According to RPBE//r²SCAN+rVV10, the reaction N-Ta(NtBu)(NEt2)2* + H → N-Ta(NtBu)(NEt2)* + HNEt2 (ligand's removal by a hydrogen atom; following N-H* + Ta(NtBu)(NEt2)3 → N-Ta(NtBu)(NEt2)2* + HNEt2; the grafted Ta is bonded to one N of the surface) on θ-TaN(0001) with 1 ML NH on the bulk-continuation N sites (0.89 nm² slab cell) (remark: not checked against measurements; its electronic state is in doubt) has an energy of adsorption before reaction, with negative values for bound states of -0.84 eV, an energy of reaction between isolated reactants and isolated products of -3.66 eV, a reaction energy at the most stable site found, from separated reactants to separated products of -3.60 eV, an E_rxn with the gaseous product still adsorbed, relative to the separated reactants of -2.72 eV and an energy required to desorb the gaseous product of -0.94 eV.
According to r²SCAN+rVV10, a neutral Mg atom on Ga's site in H-covered GaP(001)-2×2 (one H on each dimer, 1.18 nm² cell) (remark: this method missed its lab check) has a segregation energy from the tenth atomic layer to the second atomic layer (negative if favourable) of -0.50 eV, a segregation energy from the tenth atomic layer to the fourth atomic layer (negative if favourable) of -0.40 eV, a segregation energy from the tenth atomic layer to the sixth atomic layer (negative if favourable) of 0.01 eV and a segregation energy from the tenth atomic layer to the eighth atomic layer (negative if favourable) of -0.06 eV.
At the LAK on r²SCAN geometries level, a Zn atom (bonded to 4 O; 2.29 Å from the defect) at interstitial H (charge -1; as H on metal; nearest metals In at 1.9 Å, In at 1.9 Å, Zn at 2.3 Å, In at 2.7 Å and Ga at 3.3 Å) in amorphous phase of In-Ga-Zn-O with 3:2:1 cation stoichiometry (remark: such values missed their lab check; a learned potential made the glass; usually not the lowest form at this charge; the sign means little, as η is near 1) shows a QCC C_Q for Zn-67 of -25.3 MHz.
At the rev-vdW-DF2 level, gaseous C12H37B2N5Si2 (SMILES CN(C)B(N[Si](C)(C)C)N(B(N(C)C)N(C)C)[Si](C)(C)C) (from the crystal with space group P21/c, 4 formula units per primitive cell) shows a net dipole moment of 0.83 D, a lowest harmonic frequency ω_min of 24 1/cm, an average B–N bond length of 1.453 Å, an average Si–N bond length of 1.757 Å and an average Si–C bond length of 1.885 Å.
According to r²SCAN on r²SCAN+rVV10 geometries, a surface O atom (bonded to 3 Hf; 2.7 Å below the adsorbate-free surface's top heavy atom; one of 2 alike) beside intact adsorbed CHF3 on bare monoclinic HfO2(001) (coverage 0.95 per nm²) (remark: the surface is metastable, as it has a lower form; a bond of the surface opens) has a net Bader charge of the oxygen atom in the ground state of -1.27 e and a Bader atomic charge q(O) in the core-hole final state, hole charge counted of -0.78 e.
At the BEEF-vdW on rev-vdW-DF2 geometries level, an ordered monolayer of the phosphonic acid C8H19O3P (R-PO(OH)2 → RPO3* + H2, R = octyl) on pristine RuAl(110) (grafting density 3.19 molecules/nm², 2 per simulation cell) (remark: not checked against measurements; r2SCAN+rVV10's magnetism here may be an artefact; the molecules pull a cation off the surface, and may etch it) shows an energy change per molecule on reaction of the gas with the uncoated surface (negative if energy is released) of -2.68 eV.
At the r²SCAN+rVV10 level, NaCl-type AlN with 12.5% Be and 12.5% Ti substitution on the cation sublattice (zero stress, one Al36Be6Ti6N48 special quasirandom structure (SQS)) shows a V per cation of 16.66 Å³.
According to r²SCAN, O_As at the As core of the Lomer edge dislocation in gallium arsenide (No. 216) (Burgers vector 1/2⟨110⟩, line along ⟨110⟩, glide plane (001), core structure: 5/7 ring, one defect per 16.0 Å of line) (remark: the crystal between the cell's cores is strongly sheared) has a shortest bond length of O at the dislocation core in the +1 charge state of 2.02 Å, a Loewdin partial charge of the oxygen atom at the dislocation core, for overall defect charge +1 of -0.64 e, a distance from the dislocation core center to the most stable site, q = +1 of 4.2 Å and an excess Voronoi cell volume in the defect-free core at its preferred segregation site (charge state +1) of -10.4 %.
According to RPBE, a gallium dangling bond back-bonded to three nitrogen atoms near the interface of Si3N4 on polar GaN faces (0.6 Å into the GaN from interface 1, the Ga face, (0001), of GaN against Si3N4, total charge 0, reaction: Ga-H + HF → Ga-F + H2) (remark: one path at one site in one model; not checked against measurements) has a total-energy change from separated reactants to separated products of -0.70 eV.
At the r²SCAN with half a core hole level, an O atom (of a hydroxyl; neighbours In at 2.15 Å (which has 6 O), In at 2.24 Å (6 O), In at 2.39 Å (5 O); H at 0.981 Å; 0.98 Å from the defect) at interstitial H (charge +1; as a hydroxyl; nearest metals Ga at 2.6 Å, In at 2.6 Å, Ga at 2.7 Å, In at 2.8 Å and In at 3.0 Å) in amorphous In-Ga-Zn oxide (In:Ga:Zn = 2:3:1) (1 eV broadening, energy scale calibrated to ZnO's measured peak) (remark: such values missed their lab check; a learned potential made the glass) shows a X-ray absorption onset E_onset at the O K edge (0.25 Mb criterion) of 533.23 eV, a spectral centroid Ec of the oxygen K-edge absorption in the range 528 to 548 eV of 539.92 eV, an energy of the 1st of 2 peaks in the oxygen K-edge X-ray absorption spectrum of 534.8 eV and an O K-edge XAS peak position (peak 2 of 2) of 539.3 eV.
At the PBEsol on HSE06 geometries level, the (H_i–Ti_Hf) defect complex in HZO (No. 7) (polar orthorhombic phase, Hf and Zr in alternate (001) planes, charge 0, spin 1/2, about C1 symmetry, nucleus: Hf with 7 O at 2.02 to 2.26 Å, 3.99 Å from the atom with the most spin) shows a Voronoi spin population of the atom of 0.002 electrons.
At the HSE level, Ru_i in sphalerite-type cadmium telluride (each chemical potential set to the energy per atom of the pure element) (remark: a lower state may be missing; a hybrid suits this metal reservoir poorly; not checked against measurements) shows a formation energy with the Fermi level at midgap of 2.60 eV, an energetically most favorable charge state, Fermi level halfway between VBM and CBM of 1 e, a formation energy (charge +2, Fermi level at VBM) of 1.53 eV, a formation energy (charge +1, Fermi level at VBM) of 1.81 eV and a formation energy (charge 0, Fermi level at VBM) of 3.03 eV.
At the rev-vdW-DF2 level, an ordered monolayer of the phosphonic acid C11H23O3P (R-PO(OH)2 → RPO3H* + H*, R = undec-10-enyl, H* on a surface anion) on pristine GaN(10-10) (grafting density 4.06 molecules/nm², 2 per simulation cell) (remark: not checked against measurements; protons moved, so the layer isn't quite the equation's product) shows an energy change per molecule on reaction of the gas with the uncoated surface (negative if energy is released) of -5.06 eV and an energy change per unit area on reaction of the gas with the uncoated surface (negative if energy is released) of -20.5 eV/nm².
At the harmonic transition-state theory on r²SCAN+rVV10//rev-vdW-DF2 level, SiHCl3(ads) → SiCl3(ads) + H(ads) on Si-terminated tetragonal WSi2(112), CH3-precovered at 4.8 nm⁻² (simulation cell of 1.24 nm² in the surface plane) (remark: the same calculation in rev-vdW-DF2 missed its lab check on clean surfaces' barriers; the layer rearranges into a higher form than its reference, and a lower one may exist; may be too fast, as any rise to the separated fragments isn't counted) shows a log10(k1/s⁻¹), forward step, T = 200 °C of -4.7, a log10(k1/s⁻¹), forward step, T = 300 °C of -1.8, a log10(k1/s⁻¹), forward step, T = 400 °C of 0.3 and a log10(sr) at 300 °C, with sr the reactive sticking coefficient without blocking by the layer of -15.5.
At the HSE level, the (Ga_Si–Au_Si) defect complex in diamond cubic silicon (charge 0, spin 1, about C3v symmetry, nucleus: Si with 4 Si at 2.35 to 2.36 Å, 7.72 Å from the atom with the most spin, mean of 6 alike) (remark: the ground state is unsure; the isotropic part lacks core polarization) shows an isotropic ²⁹Si hyperfine parameter A_iso of -3.02 MHz and a ²⁹Si anisotropic hyperfine parameter b (with A∥ = a + 2b) of -0.95 MHz.
According to r²SCAN+rVV10//rev-vdW-DF2, the splitting of surface-bound SiHCl3 into adsorbed SiCl3 and one hydrogen adatom on the silicon-terminated (112) face of tetragonal MoSi2 precovered with 6.5 bromine atoms per square nanometer (simulation cell of 1.24 nm² in the surface plane) (remark: the same calculation in rev-vdW-DF2 missed its lab check on clean surfaces' barriers; the layer has a lower arrangement that the search missed; the surface itself rearranges; counts from the reactant's rearranged layer; the top may be too high, as its layer is in a higher form than the reactant's; it binds differently on the clean surface) has a coverage-induced shift of the transition-state energy from its clean-surface value, both relative to the gas phase of 0.99 eV.
At the rev-vdW-DF2 level, Zn/1T-ZrS2 monolayer (single adatom) (remark: the same calculation in r2SCAN+rVV10 missed its lab check on barriers) shows an Ea for hopping along the fast-diffusion direction of 0.052 eV.
At the r²SCAN-D4/SMD//B3LYP-D4 level, the aqueous-phase reaction of Si(OH)3-OH with F⁻ that breaks the Si–O bond (1 M etchant, 2 more waters treated explicitly, associative channel) (remark: this method missed its lab check) shows a ΔG of the reactant complex vs. separated reactants (25 °C) of -11.6 kJ/mol, a ΔG‡(TS1) vs. separated reactants (Si–F formation, 25 °C) of 17.0 kJ/mol, a Gibbs free energy change for forming the intermediate adduct from the separated reactants at 25 °C of 10.1 kJ/mol, a ΔG‡ of the second TS (Si–O scission with H transfer, 25 °C) measured from the separated reactants of 49.9 kJ/mol and a Gibbs free energy of the product complex relative to the separated reactants at 25 °C of 4.0 kJ/mol.
According to BEEF-vdW on rescaled rev-vdW-DF2 geometries, Rh in place of one Cu atom in the top plane of the Cu(100) surface (remark: the same calculation in rev-vdW-DF2 missed its lab check on pure metals) has an E_f(Rh_Cu) with respect to solid Rh and Cu of 0.41 eV and a segregation energy ΔE_seg referenced to a like site 5.4 Å beneath the surface (negative values favour this site) of 0.49 eV.
According to PBEsol on r²SCAN+rVV10 geometries, a shorted FeCAP made of (001)-oriented Pca21 Hf0.5Zr0.5O2 and W(110) electrodes (8 cation planes thick, ordered alloy, bcc W strained to fit the film, abrupt single-domain model, polarization counted from cubic fluorite, with 1/6 O removed for each outermost cation at its top interface, at the bottom electrode) (remark: the same calculation in r2SCAN+rVV10 missed its lab check; includes any change in the interface's bonding) has a switching-induced shift of the electron injection barrier (P away from minus toward the electrode) of -0.46 eV.
At the optB88-vdW//rev-vdW-DF2 level, Si(CH3)(CHCH2) adsorbed on Al/Cu-terminated θ-CuAl2(101) (remark: the same calculation in rev-vdW-DF2 missed its lab check; the surface itself rearranges) shows a formation energy relative to CH4(g), SiH4(g) and H2(g) of 2.32 eV.
At the LDA on r²SCAN+rVV10 geometries level, a freestanding HfO2 membrane with (101) faces and 6 cation layers, derived from the tetragonal P42/nmc polymorph (indexed on a 3.6 × 3.6 × 5.2 Å cell, with 2 H2O taken up on each face, doped with 2 Gd for Hf and 1 O vacancy per 45 Å² cell, dopants in the outermost cation layer at the face with the lower vacuum level before doping) (remark: the same calculation in r2SCAN+rVV10 missed its lab check; includes the doped film's leaving its phase; the doped film is only metastable with the dopants in the middle) shows an energy of segregation from the middle of the film (negative if exothermic) of -0.165 eV per Gd.
At the r²SCAN ΔSCF on r²SCAN+rVV10 geometries level, an O atom (in O2; bonded to O) of reacted O3 (split into O (on N) and O2 (on Si)) on amorphous Si3N4 slab with 4.3 F/nm² and 4.3 NH/nm² on its surface (adsorbate coverage of 0.86 per nm²) (remark: not checked against measurements; one small patch, and a learned potential made the glass; the surface is metastable, as it has a lower form; other products may be lower; less sure, as electrons probably drifted into a level that the hole pulls down) shows a core-level shift of O 1s with respect to the O bonded to 2 O in gaseous O3 of -10.68 eV and a final-state relaxation contribution to the O 1s core-level shift, referenced to O bonded to 2 O in the free O3 molecule of -3.67 eV.
According to r²SCAN, the (Cu_i–C_O) defect complex in alpha-quartz silica (No. 154) (net magnetization 1 μB (q = 0), 0 μB (q = -1), metastable geometry for q = -1) (remark: this method missed its lab check) has an acceptor ionization energy (0/1-) of 4.74 eV and a (0/1-) CTL below the CBM of 1.86 eV.
According to rev-vdW-DF2, bond scission in SiClN(CH3)2* yielding SiN(CH3)2* + Cl* on Si-terminated HfSi(210) (axes chosen so that b < c < a) (remark: not checked against measurements) has a ΔEr (each adsorbed species calculated separately) of -0.32 eV.
According to HSE06 on r²SCAN geometries, a Ga atom (bonded to 4 O; 3.24 Å from the defect) at interstitial H (charge -1; as H on metal; nearest metals Zn at 1.6 Å, Zn at 1.7 Å, Zn at 2.8 Å, Ga at 3.0 Å and Zn at 3.1 Å) in amorphous Ga-Zn oxide (Ga:Zn = 2:1) (remark: such values missed their lab check; a learned potential made the glass; usually not the lowest form at this charge) has a NQCC C_Q for Ga-71 of 18.6 MHz.
According to ωB97M-V/C-PCM//B3LYP-D4, the cleavage of the Zr–O bond of the zirconium silicate cluster model ZrF3-OSi(OH)3 by HF2⁻ in water (with 3 extra explicit water molecules and 1 M etchant, route where the new group first attaches to the metal) (remark: this method missed its lab check; includes the metal's uptake of water; the metal may hold too few waters; forms with a further bridge, which can be much lower, were left out) has a fourth transition-state free energy with respect to infinitely separated reactants (zirconium–oxygen bond cleavage, 25 °C) of -133.3 kJ/mol and a Gibbs free energy of the product complex relative to the separated reactants at 25 °C of -168.9 kJ/mol.
At the optB86b-vdW level, parallel bilayer GaSe-type InTe, AbbA BccB to AbbA CaaC sliding pathway (stacking listed bottom to top, anions in uppercase) (remark: not checked against measurements; sensitive to the choice of valence shells) shows a formation energy of a shear domain wall within the FK model of 0.671 eV/nm, a tensile domain-wall energy per unit length in the FK model of 1.102 eV/nm and a tensile domain wall width (Frenkel-Kontorova model) of 5.21 nm.
According to ωB97M-V with measured sublimation enthalpies, the reaction W(CO)6(g) + 6 HCOOH(g) → W(s) + 6 CO2(g) + 6 CO(g) + 6 H2(g) (remark: this method missed its lab check) has a ΔH_rxn(298 K) of 1.80 eV.
At the r²SCAN+rVV10 with HSE06 band edges level, Nb_As in arsenic triselenide (No. 12) (4i Wyckoff site, 6 Se neighbours, mean distance 2.68 Å) (remark: a charge may not be stable; this method missed its lab check on levels) shows a ZPL energy for hole capture by the +1 charge state of 0.64 eV, a lattice relaxation energy for hole capture by the +1 charge state of 0.19 eV, a ⟨ħω⟩ (h⁺ capture, initial q = +1) of 18 meV, a lower bound on the Huang–Rhys factor S for hole capture in charge state +1 of 10.8, a classical hole capture barrier from the configuration coordinate diagram (initial charge +1) of 0.26 eV and a FWHM at room temperature of the luminescence from hole capture by a centre of charge +1 of 0.24 eV.
According to LAK on r²SCAN geometries, an O atom (bonded to 2 In and 1 Ga; 3.05 Å from the defect) at an O vacancy with one H 2.3 Å away (charge +1; as H on metal; the missing O was bonded to 1 In, 1 Ga and 1 Zn; the metals nearest to the vacant site are In at 2.1 Å, Zn at 2.4 Å, Ga at 3.3 Å, In at 3.5 Å and Zn at 3.7 Å) in amorphous InGaZnO4 of low density (5.24 g/cm³) (remark: such values missed their lab check; a learned potential made the glass; includes a lasting rearrangement of the glass) has a NQCC C_Q for ¹⁷O of 4.83 MHz.
At the ωB97M-V/SMD//B3LYP-D4 level, the Nb-N bond-breaking reaction in wet etching of an oxidized niobium nitride surface (modeled as the cluster NbO(OH)2-NHNbO(OH)2) by aqueous H3PO4 (with 3 extra explicit water molecules and 1 M etchant, route where the new group first attaches to the metal) (remark: this method missed its lab check; includes the metal's uptake of water; the metal may hold too few waters; forms with a further bridge, which can be much lower, were left out) shows an electronic complexation energy (reactant complex minus separated reactants) of -163.9 kJ/mol, an electronic energy of the first transition state (Nb-O bond formation) relative to the separated reactants of -153.1 kJ/mol, a first-intermediate electronic energy (after the metal binds a new group other than water, before bond cleavage) referenced to the reactants at infinite separation of -168.7 kJ/mol, an electronic energy of TS2 (H transfer) relative to the separated reactants of -140.2 kJ/mol, an electronic energy of IM2 (uncleaved, with a new non-water group attached to the metal) relative to the sum of the isolated reactant energies of -196.7 kJ/mol and a TS3 electronic energy (Nb-N bond breaks, vs. free reactants) of -171.6 kJ/mol.